Calculated properties

| formula | symmetry | case | theory | remark | result |
|---|---|---|---|---|---|
| titanium silicide TiSi2 | Cmcm, orthorhombic | free-standing (001) slab, 1.07 nm thick,, 6-layer slab | PBEsol on rescaled r²SCAN geometries | not checked against measurements | excess energy over the bulk crystal (0 K) 0.300 eV/atom; excess energy per nominal surface area (0 K) 1.83 J/m² |
| gas-phase reaction of MoO2Cl2 with CH3C(O)OH giving MoO2(CH3C(O)O)Cl and HCl | - | - | CCSD(T)//ωB97X-D3(BJ) | the same calculation in ωB97M-V missed its lab check on transition metals' reaction enthalpies | reaction enthalpy at 298 K 0.1 kJ/mol |
| aminated monoclinic HfO2(001), with 3.8 bridging NH2 and 3.8 bridging OH per nm² | - | O atom (bonded to O, and to N of the surface) of intact adsorbed O3, coverage 0.95 per nm² | PBEsol ΔSCF on r²SCAN+rVV10 geometries | not checked against measurements; the surface is metastable, as it has a lower form; at best metastable, as a reacted form is lower; a bond of the surface opens; less sure, as electrons probably drifted into a level that the hole pulls down | core-level O 1s binding-energy shift (relative to O bonded to O in gaseous O3) -3.26 eV |
| Ge DB backed by three Ge atoms near the Ge(001)/HfO2 interface | - | 0.7 Å into the Ge from interface 2, the lower (001) face of Ge against HfO2, total charge 0, reaction: Ge-H + HF → Ge-F + H2 | r²SCAN+rVV10 | one path at one site in one model; an end point may not be fully relaxed; the path dips below its start; not checked against measurements | reaction energy (final less initial state) 0.25 eV |
| amorphous oxide of Ga and Zn in the atomic ratio 2:1 | - | Zn atom (bonded to 4 O and 1 H; to 4 O without the defect; 2.11 Å from the defect) at interstitial H (charge -1; as H on metal; nearest metals Ga at 1.6 Å, Zn at 2.1 Å, Ga at 2.3 Å, Ga at 2.9 Å and Ga at 3.1 Å) | r2SCAN | such values missed their lab check; a learned potential made the glass; usually not the lowest form at this charge; includes a lasting rearrangement of the glass | quadrupole coupling C_Q of ⁶⁷Zn -23.5 MHz; field-gradient asymmetry η 0.39 |
| bare a-Al2O3 | - | etch step *AlBr + HBr(g) → *AlBr-Br + H (on 1 Br) (HBr splitting its H-Br bond; once the site has reacted with 1 HBr), before the step the site Al has bonds of 1.71, 1.79 and 1.82 (to O) and 2.27 Å (to Br), 1.11 nm² slab cell | HSE06-D3(BJ)//r²SCAN+rVV10 | not checked against measurements; a lower path may exist; one patch of a glass that a learned potential made; other bonds change too; the product isn't quite the equation's | reverse barrier 0.73 eV |
| alpha-quartz SiO2 | - | S–P complex (S_O–P_Si), minimum-energy configuration at every charge state | HSE06 | the pair may not be bound; not checked against measurements | relaxation volume (charge +2, Fermi level at the valence band top) -3.0 Å³; relaxation volume (charge +2, Fermi level at the conduction band bottom) 30.6 Å³ |
| wurtzite GaN | - | Mn–Al complex (Mn_Ga–Al_Ga), charge -1, spin 5/2, about C1 symmetry, nucleus: Ga with 4 N at 1.91 to 1.96 Å, 3.18 Å from the atom with the most spin | r²SCAN on HSE06 geometries | the isotropic part lacks core polarization; in a test radical the isotropic part was over 25% off the all-electron value | isotropic ⁶⁹Ga hyperfine coupling a 9.97 MHz; axial ⁶⁹Ga hyperfine coupling b (A∥ = a + 2b) 0.60 MHz |
| amorphous oxide of In and Ga in the atomic ratio 1:1 | - | In atom (neighbours O at 2.11, 2.13, 2.13, 2.18, 2.31 and 2.35 Å; nearest metal Ga at 3.09 Å), sample 6, generated by quenching, no defect introduced | LAK ΔSCF on r²SCAN geometries | not checked against measurements; a learned potential made the glass | core-level In 3d binding-energy shift (relative to its element's mean in the defect-free film) -0.31 eV |
| interstitial O atom near the interface of a HfO2 layer on Si(001) | - | 0.5 Å into the amorphous HfO2 from interface 1, the upper (001) face of Si against HfO2, bonded to 1 Hf + 2 Si at charge 0, bonded to 1 Hf + 1 Si at charge -2 | r2SCAN | one site in one model; shallow levels aren't counted; the defect moves or rebonds away from this site | stable charge across the gap of Si 0.00 e |
| Bi_5 on fully CH3-terminated Si(111) (one CH3 on each top Si atom) | - | no chemical reaction with the support | r²SCAN+rVV10 | this method missed its lab check | energy of the heaped or upright form less the flat-lying form -0.99 eV |
| Al-for-Si substitution at the commensurate tetragonal MoSi2(110)/β-Si3N4(0001) interface | - | 1 solute per 0.53 nm², 3:1 surface unit cell match, twist angle 29.9°, Si3N4 strain 3.1% and 2.8% | PBEsol | the same calculation in r2SCAN missed its lab check; an idealized interface, with no sites tried inside the Si3N4; the fracture surfaces are metastable | Rice-Wang change in the work of separation per solute atom (negative if embrittling) (solute on the MoSi2 fracture surface) -0.17 eV |